Computed values

With r2SCAN meta-GGA, we obtain for Pd5BH4 (C2/m) a volume per atom of 9.8 Å3/atom.
Calculations on W7MoTe16 (P-6m2) (temperature: 300) with r2SCAN+rVV10 yield a κ_ph ∥ c (300 K, BTE, r2SCAN) of 2.48 W/(m K).
Calculations on BaTi6O13 (P-1) with HSE06 hybrid DFT yield a computed smallest direct gap of 4.34 eV and a bandgap calculated with spin–orbit coupling (SOC) of 4.31 eV.
Calculations on AlTi2O4 (Fd-3m) (wavelength: 633, thickness: 10) with DFT (PBEsol) yield a smallest principal value of ħω_p of 3.34 eV, a middle principal plasma frequency normalised by the highest of 1, a width of the transparency window above the lowest plasmon of 2.07 eV, a reflectivity R(λ = 633 nm) of 60 %, a −ε′/ε″ (633 nm) of 1.33 and a lightness L* of 76.
Calculations on Li₂MgSc₄Ge₂Si₆O₂₄ (P1̄, no. 2) with r2SCAN meta-GGA yield a theoretical density of 3.28 g/cm^3, a formation energy ΔE_cp relative to the most competing phases of 45 meV/atom and a cohesive energy E_c of 6.20 eV atom⁻¹.
Calculations on SrSb2Te6Se4 (C2221) with HSEsol yield a formation energy per atom of -0.30 eV atom⁻¹.
Calculations on BaSrMg₂Zn₂P₄ (P2₁/m, no. 11) with r2SCAN+rVV10 yield a volume per atom of 22.5 Å3/atom.
Calculations on W6Fe7 (R-3m) with r2SCAN meta-GGA yield a formation energy per atom of 0.13 eV atom⁻¹.
Calculations on the (001) face of Ba₃Pd₂S (Pmmn, no. 59) with r2SCAN meta-GGA yield a work function φ of 2.09 eV.
With r2SCAN+rVV10, we obtain for Ag₂Sc₃AsTe₄ (R3̄m, no. 166) a K_0 of 60 GPa.
With r2SCAN, of the electrons alone, at long wavelengths, we obtain for KTlRe₂O₈ (P2₁, no. 4) a refractive index anisotropy (Δn) of 0.045 and a n of 1.700.
Calculations on Sc3SeS3 (Cm) (wavelength: 1000, thickness: 10) with r2SCAN, for the best-conducting or the mean polarisation (remark: above a zero of ε1 at 0.83 eV that is too damped to count) yield a ħω_p of the lowest plasmon (most conductive polarisation or polarisation average) of 18.72 eV.